DFT results

At the r2SCAN+rVV10 level, tetragonal YAgNiGe2 (I-4m2) shows an average DOS within approximately ±0.2 eV of the Fermi level of 0.393 states/eV per atom.
At the LDA level, Mg4ZnSe5 (I4/m) shows a me* of 0.29 m_0.
Measurements on MgO (Fm-3m) find a band gap of 7.8 eV (magnesia). At the DD-r2SCANH level, cubic magnesium oxide (MgO) (Fm-3m) shows a theoretical band-gap energy of 8.62 eV.
At the r2SCAN level, CsRbNa2Ti2O6 (Amm2) shows a distance from cesium to the furthest atom in its first coordination sphere of 3.696 Å.
At the TM level, tetragonal RuPt3Cu2Al6 (I4mm) shows an E_form of -0.66 eV/atom.
At the CAM-B3LYP level, rhombohedral strontium nitride (Sr3N2) (R-3c) shows a theoretical band-gap energy of 3.75 eV.
At the HSE06 level, tetragonal Sc2RuIr (P4/mmm) shows an average DOS within approximately ±0.4 eV of the Fermi level of 0.355 states/eV per atom.
At the N12 level, rhombohedral Zr2GaC (R-3m) shows a ρλ perpendicular to the c-axis of 13.34 10⁻¹⁶ Ω m², a bulk resistivity × MFP, c direction of 41.16 10⁻¹⁶ Ω m² and an energy relative to the R3m phase of -13.31 meV per atom.
According to r2SCAN+D3(BJ), InAlGa2TeSe3 (Cm) (+0.8% biaxial strain in the (100) plane) has an a of 16.86 Å, a cell length b of 3.921 Å, a length of lattice vector c of 6.797 Å, a calculated density of 4.815 g cm⁻³, a ⟨dNN⟩ of 2.525 Å and a shortest In–neighbor distance in the first coordination shell of 2.580 Å.
According to PET-OMat-S (machine-learned potential), HfTiVN3 (P3m1) (-1.6% biaxial strain in the (0001) plane) (remark: without LO-TO splitting) has a highest-frequency Γ mode without LO–TO splitting of 568 cm^-1.
At the WC level, BaSrC2O6 (Pm) shows an E_form of -2.32 eV/atom.
According to r2SCAN, monoclinic Ti2TaMoNb2C6 (C2) has an E_form of -0.74 eV/atom.
According to rMS-RPBEl, tetragonal Sc2IrPd (P4/mmm) has an average DOS within approximately ±0.2 eV of the Fermi level of 0.450 states/eV per atom and a Fermi-surface average of vF of 5.887 10⁵ m/s.
At the revTPSS level, tetragonal MgTi2Sn (P4/mmm) shows an E_form of -0.23 eV/atom.
At the r2SCAN level, LiAuP2 (C2/m) shows an E_form of -0.41 eV/atom.
At the LAK level, Zr3S4Te2 (P3m1) (-3% biaxial strain in the (0001) plane) shows an average DOS within approximately ±0.2 eV of the Fermi level of 0.254 states/eV per atom.